Compound	Space group	System	Method	Remark	Formation enthalpy [eV per atom]	experimental value
lithium selenoindate	P-4m2, no. 115	-	rSCAN	doubtful: it includes the strain energy of another functional's geometry	-1.04	-
MoWN2	P3m1, no. 156	-	PBEsol	doubtful: it includes the strain energy of another functional's geometry	-0.72	-
PbZnAsI	Pmm2, no. 25	-	TPSS	doubtful: it includes the strain energy of another functional's geometry	-0.11	-
Sn8STe7	Pmmm, no. 47	-	revPBE	doubtful: it includes the strain energy of another functional's geometry	-0.24	-
BaCaTi2O6	P4mm	-	WC	doubtful: it includes the strain energy of another functional's geometry	-3.41	-
Bi2Se3	-	sheet	SevenNet-l3i5 (machine-learned potential)	-	-0.39	-
Sr3MnNiO6	C2/c, no. 15	-	PBE+U	-	-2.43	-
TaMoN2	R-3m	-	r2SCAN	-	-0.55	-
CSi5	P3m1, no. 156	-	LDA	-	0.28	-
Mg6S5Se	P3m1, no. 156	-	PET-MAD-S 1.6 (machine-learned potential)	-	-1.64	-
LaBi2ScO6	R3, no. 146	-	PBEsol	doubtful: it includes the strain energy of another functional's geometry	-2.24	-
TiNbW2S4Se4	P-6m2	-	PBE	doubtful: it includes the strain energy of another functional's geometry	-0.83	-
AsAlNSb	R3m, no. 160	-	PET-MAD-S 1.6 (machine-learned potential)	-	0.42	-
NbCu	R-3m	-	PBE	-	0.25	-
ZnGeI4	-	sheet	PBE	-	-0.58	-
Sr2MnCoO6	P4/mmm	-	PBEsol	-	-2.08	-
AgCoHfF7	Cmcm, no. 63	-	PBE+U	-	-3.01	-
GeBi2Sb2Se7	P3m1, no. 156	-	rev-vdW-DF2	-	-0.31	-
LiAlI4	I41md	-	LDA	doubtful: it includes the strain energy of another functional's geometry	-1.17	-
SiGeO4	Cmmm	-	TPSS	-	-2.20	-
SnPb4Ge5	Imm2, no. 44	-	LDA	doubtful: it includes the strain energy of another functional's geometry	0.24	-
Pd4SiGe3	Pm, no. 6	-	PBE	doubtful: it includes the strain energy of another functional's geometry	-0.45	-
Ga2Si2O7	C2/c, no. 15	-	PBEsol	-	-2.44	-
silicon(IV) oxide	P6_222, no. 180	-	PBE	-	-2.80	SiO2 (low quartz (α-quartz), P3121): formation enthalpy -910.9 kJ/mol (298 K)